K3Cl2Br [Immm], (001) surface, 6.9 Å film by SevenNet-l3i5 (machine-learned potential) → surface energy 0.28 J/m²
(111)-oriented L12 MgAg₃ surface, slab thickness = 4.7 Å by r2SCAN meta-GGA (remark: doubtful) → work function 4.08 eV
(110)-oriented WNi surface [#123], slab thickness = 3.7 Å by PET-OMat-S (machine-learned potential) → surface energy 2.55 J/m²
AlB₃N₄, isolated sheet by DFT (PBE) → mean in-plane Young's modulus of the sheet 182.3 N/m
gaspéite (NiCO₃), lithium substitutional on nickel, substituted fraction x = 1/8 by DFT (PBE) (remark: doubtful) → theoretical widest gap near the Fermi level 1.448 eV
MgCdZn₂O₄ [#156], nitrogen substitutional on oxygen (site 4 of 8), x_N = 12.5% by DFT (PBE) → lattice constant a 3.336 Å, lattice constant c 22.16 Å, mean distance from the doped site to its 4 nearest neighbours 2.070 Å, change in volume per atom -0.577 %
HfTiS₄ [#7], neutral vacancy on the sulfur sublattice (site 4 of 4), simulation box of 24 atoms by DFT (PBE) → mean outward shift of the defect site's first shell of neighbours 0.140 Å, largest shift of a host atom 0.517 Å
(110)-oriented Mg₃ZnS₄ surface [#123], slab thickness = 12.7 Å by DFT-LDA → electron affinity 4.21 eV